Simulation summary

r2SCAN+rVV10//rev-vdW-DF2 run on Al(CH3)_ads on ruthenium (10-15) (remark: the same calculation in rev-vdW-DF2 missed its lab check) finished: formation energy (against Al(s), CH4(g) and H2(g)) = -1.80 eV
rev-vdW-DF2 run on Mo(CH3C(CH2)(CH3)N)* on Mo(111) (remark: this method missed its lab check) finished: formation energy (against Mo(s), CH4(g), NH3(g) and H2(g)) = 1.82 eV
r²SCAN run on N_O defect in amorphous InGaZnO4 with a low mass density of 5.24 g cm⁻³, O site originally coordinated by two Ga (1.81, 1.85 Å) and one Zn (2.01 Å), Fermi level at the CBM, referenced to ½N2 and ½O2 (remark: a learned potential made the glass; not checked against measurements, and a related check on crystals missed; a single hole may be bound too weakly; one site in one model; may include the glass's own relaxation) finished: formation energy (charge 0) = 4.49 eV